DFT results

| crystal | functional | remark | result |
|---|---|---|---|
| aluminum hafnium niobium oxide glass (Hf/(Al+Hf+Nb) = 0.36, Nb/(Al+Hf+Nb) = 0.24) | r2SCAN with HSE06's shift | a learned potential made the glass | computed Tauc gap 4.24 eV; RI at 633 nm 2.007 |
| As3Te2Se5 glass | r2SCAN with HSE06's shift | a learned potential made the glass; this method failed a lab check: Tauc gap, between like materials | computed Tauc gap 1.14 eV |
| AlHfSrON glass (16.5 at.% Al, 14.4 at.% Hf, 11.4 at.% Sr, 43.3 at.% O and 14.4 at.% N) | r2SCAN with HSE06's shift | a learned potential made the glass | computed Tauc gap 4.14 eV; RI at 633 nm 1.958 |
| hafnium silicon scandium oxide glass (Si/(Hf+Si+Sc) = 0.21, Sc/(Hf+Si+Sc) = 0.08) | r2SCAN with HSE06's shift | a learned potential made the glass | computed Tauc gap 5.68 eV; RI at 633 nm 1.968 |
| SiYON glass (28.1 at.% Si, 8.4 at.% Y, 52.7 at.% O and 10.8 at.% N) | r2SCAN with HSE06's shift | a learned potential made the glass | computed Tauc gap 5.35 eV; RI at 633 nm 1.702 |
| amorphous Si36Al33Sr31 oxynitride with 42% N | r2SCAN with HSE06's shift | a learned potential made the glass | computed Tauc gap 4.30 eV; RI at 633 nm 1.818 |
| Te-Se-Ge glass (33 at.% Se and 18 at.% Ge, balance Te) | r2SCAN with HSE06's shift | a learned potential made the glass; this method failed a lab check: Tauc gap, between like materials | computed Tauc gap 0.895 eV |
| amorphous Ta38Ga26Ti22Si14 oxide | r2SCAN with HSE06's shift | a learned potential made the glass | computed Tauc gap 4.44 eV; RI at 633 nm 2.002 |
| Se-Te-Ge glass (23 at.% Te and 11 at.% Ge, balance Se) | r2SCAN with HSE06's shift | a learned potential made the glass; this method failed a lab check: Tauc gap, between like materials | computed Tauc gap 1.09 eV |
| SiMgON glass (30.3 at.% Si, 13 at.% Mg, 22.7 at.% O and 34 at.% N) | r2SCAN with HSE06's shift | a learned potential made the glass | computed Tauc gap 4.99 eV; RI at 633 nm 1.845 |
| HfAlON glass (24.2 at.% Hf, 13.6 at.% Al, 49.2 at.% O and 13.1 at.% N) | r2SCAN with HSE06's shift | a learned potential made the glass | computed Tauc gap 4.23 eV; RI at 633 nm 2.113 |
| Ge-Te-As glass (39 at.% Te and 13 at.% As, balance Ge) | r2SCAN with HSE06's shift | a learned potential made the glass; this method failed a lab check: Tauc gap, between like materials | computed Tauc gap 0.392 eV |
| amorphous Al40Ti38La22 oxide | r2SCAN with HSE06's shift | a learned potential made the glass | computed Tauc gap 4.43 eV; RI at 633 nm 2.011 |
| glassy Hf–Mg–Sr–O–N (29.1 at.% Hf, 4.4 at.% Mg, 2.9 at.% Sr, 59.8 at.% O and 3.8 at.% N) | r2SCAN with HSE06's shift | a learned potential made the glass | computed Tauc gap 4.71 eV; RI at 633 nm 2.089 |
| aluminum boron silicon oxide glass (B/(Al+B+Si) = 0.34, Si/(Al+B+Si) = 0.32) | r2SCAN with HSE06's shift | a learned potential made the glass | computed Tauc gap 6.91 eV; RI at 633 nm 1.517 |
| hafnium scandium oxide glass (Sc/(Hf+Sc) = 0.48) | r2SCAN with HSE06's shift | a learned potential made the glass | computed Tauc gap 5.40 eV; RI at 633 nm 2.105 |
| silicon germanium niobium oxide glass (Ge/(Si+Ge+Nb) = 0.26, Nb/(Si+Ge+Nb) = 0.11) | r2SCAN with HSE06's shift | a learned potential made the glass | computed Tauc gap 5.18 eV; RI at 633 nm 1.555 |
| bismuth tungsten oxide glass (W/(Bi+W) = 0.37) | r2SCAN with HSE06's shift | a learned potential made the glass | computed Tauc gap 3.74 eV; RI at 633 nm 2.139 |
| amorphous Al54La46 oxynitride with 10% N | r2SCAN with HSE06's shift | a learned potential made the glass | computed Tauc gap 4.45 eV; RI at 633 nm 1.928 |
| silicon phosphorus magnesium oxide glass (P/(Si+P+Mg) = 0.26, Mg/(Si+P+Mg) = 0.22) | r2SCAN with HSE06's shift | a learned potential made the glass | computed Tauc gap 7.13 eV; RI at 633 nm 1.515 |
| ZrAlHfON glass (23.2 at.% Zr, 8.3 at.% Al, 4.7 at.% Hf, 54.9 at.% O and 8.9 at.% N) | r2SCAN with HSE06's shift | a learned potential made the glass | computed Tauc gap 3.92 eV; RI at 633 nm 2.207 |
| tantalum barium germanium oxide glass (Ba/(Ta+Ba+Ge) = 0.28, Ge/(Ta+Ba+Ge) = 0.13) | r2SCAN with HSE06's shift | a learned potential made the glass | computed Tauc gap 4.87 eV; RI at 633 nm 1.938 |
| S-Ge glass (48 at.% Ge, balance S) | r2SCAN with HSE06's shift | a learned potential made the glass; this method failed a lab check: Tauc gap, between like materials | computed Tauc gap 1.02 eV |
| silicon calcium titanium boron oxide glass (Ca/(Si+Ca+Ti+B) = 0.16, Ti/(Si+Ca+Ti+B) = 0.15, B/(Si+Ca+Ti+B) = 0.11) | r2SCAN with HSE06's shift | a learned potential made the glass | computed Tauc gap 4.67 eV; RI at 633 nm 1.609 |